DFT results

[LAK on r²SCAN geometries] amorphous InGaZnO4, Ga atom (with a share of the trapped electrons; neighbours O at 1.93, 1.94 and 2.00 Å; nearest metal In at 2.63 Å; 1.86 Å from the defect) at an O vacancy (charge 0; the missing O was bonded to 1 In and 2 Ga; nearest metals Ga at 1.9 Å, In at 2.2 Å, Ga at 3.0 Å, In at 3.0 Å and Zn at 3.5 Å) (remark: such values missed their lab check; a learned potential made the glass; includes a lasting rearrangement of the glass; the sign means little, as η is near 1): quadrupole interaction constant C_Q of the ⁷¹Ga nucleus = 19.7 MHz, EFG tensor asymmetry = 0.93
[HSE06-D3(BJ)//r²SCAN+rVV10] otherwise adsorbate-free Si0.5Ge0.5(001) 2×1 surface, epitaxially strained to Si (−2.0%), reaction Cl* + H* → HCl(g) (recombinative desorption) at the two atoms of one dimer (Si-Cl and Ge-H), 2.36 nm² surface cell (remark: r2SCAN+rVV10 missed its lab check on barriers; no saddle was found; one random arrangement of the alloy): Ea = 2.43 eV, energetic span δE, max(Ej − Ei) with state j after state i, desorption included = 2.43 eV
[ωB97M-V//ωB97X-D3(BJ)] reactant complex of the gas-phase reaction HfCpCl3 + Si(OH)(NH2)3 → Hf(OSi(NH2)3)Cl3 + CpH, singlet; second reactant: a molecular model of a silanol on nitride; surface modeled: silicon nitride (remark: not checked against measurements): enthalpy relative to the separated reactants at 298 K = -108.0 kJ mol⁻¹
[transition-state theory on r²SCAN+rVV10] clean Pt(111), reaction Ru(chd)(CO)3 → RuC9H8O3* (in which its Ru-C bond parts; Ru(chd)(CO)3 = tricarbonyl(1,3-cyclohexadiene)ruthenium), at a gas pressure of 10 Pa, in a 1.07 nm² simulation cell (remark: this method missed its lab check on sticking probabilities; its electronic state is in doubt; the adsorbed molecule has a nearly broken bond; the saddle may be that of another motion; with estimated vibrations): log10 of the net rate per site in s⁻¹ at 150 °C, ignoring competing reactions = -16.0, log10 of the net rate per site in s⁻¹ at 250 °C, ignoring competing reactions = -10.5, log10 of the net rate per site in s⁻¹ at 350 °C, ignoring competing reactions = -6.7, log10 of the net rate per site in s⁻¹ at 450 °C, ignoring competing reactions = -4.0
[HSE06 on r²SCAN+rVV10 geometries] B-substituted GaN in the layered hexagonal phase, kept flat, with B at 8.33% cation-site occupancy, zero external stress, random alloy modelled by one Ga44B4N48 SQS (remark: this method missed its lab check): calculated band gap (counting any defect levels) = 3.19 eV
[a mean-field microkinetic model on optB88-vdW//rev-vdW-DF2 (worse than guessing on published processes)] two-step (AB) thermal ALD of Mo on single-crystal Mo(321), A = MoOCl4, B = H2, doses: 10 Pa for 2 s then 100 Pa for 10 s, with 5 s purges (remark: this model missed its lab check; every site acts as a step edge in the model; saturation is unsure, as dense layers rebuild the surface; no growth of Mo, with solid MoO2 favoured; that may be false, as this functional puts deposition too far uphill): net areal density of Mo atoms added per cycle at 100 °C = 0.00 atoms/nm², net areal density of Mo atoms added per cycle at 200 °C = 0.00 atoms/nm², net areal density of Mo atoms added per cycle at 300 °C = 0.00 atoms/nm², net areal density of Mo atoms added per cycle at 400 °C = 0.00 atoms/nm²
[GGA-PBEsol] PdSi (palladium monosilicide) (Pnma), Pd randomly substituted for Si, c = 6.2/100 per lattice site, or 12% relative to Si sites only (remark: a cell changed shape, which a film might not allow): g(EF), electronic density of states per atom at the Fermi level = 0.28 states/(eV atom)
[r²SCAN ΔSCF on r²SCAN+rVV10 geometries] hydroxylated wurtzite ZnO(0001) with a bridging OH density of 5.6 × 10¹⁴ cm⁻², surface Zn atom (bonded to 5 O; 1.1 Å below the adsorbate-free surface's top heavy atom; one of 2 alike) beside intact adsorbed MeOH, areal coverage of 0.92 per square nanometer (remark: the slab has an unscreened polarization field; a bond of the surface opens): ΔBE_final(Zn 2p3/2) vs. substrate peak = 0.45 eV
[scalar-relativistic r²SCAN] two-atom system of uncharged Fe and Pd in free space, spin treatment: unrestricted, state: lowest found: number of spin-up minus spin-down electrons with the atoms 0.7 Å apart = 2, number of spin-up minus spin-down electrons with the atoms 0.8 Å apart = 2, number of spin-up minus spin-down electrons with the atoms 0.9 Å apart = 2, number of spin-up minus spin-down electrons with the atoms 1 Å apart = 2, number of spin-up minus spin-down electrons with the atoms 1.1 Å apart = 2, number of spin-up minus spin-down electrons with the atoms 1.2 Å apart = 2
[LDA on r²SCAN+rVV10 geometries] free-standing ZrO2 slab (parent phase: polar orthorhombic Pca21, orientation: (001), cation layers: 6), Ge-doped in the outermost cation plane of the positive polar face, 1 Zr replaced per 1×2 cell of 53 Å², 2 OH⁻ per cell added to that face and 2 H⁺ to the negative face, polar axis c (remark: the same calculation in r2SCAN+rVV10 missed its lab check): segregation energy from the film's middle (negative if favorable) = -1.147 eV per Ge
[transition-state theory on r²SCAN+rVV10] amorphous Al2O3 with 7.2×10¹⁴ OH/cm², Mo(CO)6 adsorbed on a full inhibitor layer of butylamine (bound by BuNH2 + OH* → C4H10N* + H2O; 3.6 per nm²), less one molecule per cell,, 1.11 nm² supercell (remark: not checked against measurements; one patch of a glass that a learned potential made; the slab has a lower form; with estimated vibrations): Arrhenius activation energy Ea,des for desorption of the intact molecule, T = 250 °C = 0.55 eV, log10 of the pre-exponential for desorption of the adsorbed molecule without reaction, in s⁻¹, at 250 °C = 16.4, lg(k_des/s⁻¹), molecular desorption, T = 150 °C = 9.8, lg(k_des/s⁻¹), molecular desorption, T = 250 °C = 11.1, lg(k_des/s⁻¹), molecular desorption, T = 350 °C = 11.9
[r²SCAN on r²SCAN+rVV10 geometries] vitreous Na2Si2O5, reaction Na-O + H2O → Na-OH + H-O of one molecule with one Na-O bond, at one 2.2 Å bond picked for a low transition state and for a low product, with the attacked Na bonded to 3 O, and the leaving O to 1 Si and 2 Na at angles of 87° and 145° to the bond (remark: not checked against measurements; a learned potential made the glass; other bonds change too; the search is unsure in glasses with a metal): reactant complex energy with respect to the isolated molecule and the empty glass = -1.09 eV
[r²SCAN] Al3Hf (I4/mmm), Al on Hf's site paired with one Hf vacancy, D022 structure (remark: this method missed its lab check on diffusion in compounds; its lowest form is 2 × Hf vacancy plus Al interstitial): effective defect formation energy in the stoichiometric compound at 300 °C = 4.19 eV
[scalar-relativistic CCSD(T)] an isolated pair of neutral W and Bi atoms, lowest electronic state found, relative to the separate atoms (remark: not checked against measurements; lacks spin-orbit coupling, which matters here; less sure, as one determinant describes the pair poorly): E_int at R = 1.5 Å = 45.10 eV
[scalar-relativistic CCSD(T)] isolated neutral Rh–Rh atom pair, lowest electronic state found, relative to the separated-atom limit (remark: not checked against measurements): E_int at R = 1.6 Å = 6.989 eV, E_int at R = 1.8 Å = 0.203 eV, E_int at R = 2 Å = -1.768 eV, E_int at R = 2.2 Å = -2.254 eV
[harmonic transition-state theory on r²SCAN+rVV10//rev-vdW-DF2] reaction CH3OH* → CH3* + OH* on Rh(111) precovered with 1.9 acac per nm², 1.57 nm² cell, acac: acetylacetonate (remark: the same calculation in rev-vdW-DF2 missed its lab check on clean surfaces' barriers; the slab's lower magnetic state isn't used): log10 of the forward rate coefficient in s⁻¹ at 200 °C = -6.5, log10 of the forward rate coefficient in s⁻¹ at 300 °C = -3.1, log10 of the forward rate coefficient in s⁻¹ at 400 °C = -0.7, log10 of the reverse rate constant in s⁻¹ at 300 °C, per site at unit coverages = -5.1, log10 γ (reaction probability per gas-phase collision with the surface, no blocking by the layer, 300 °C) = -10.5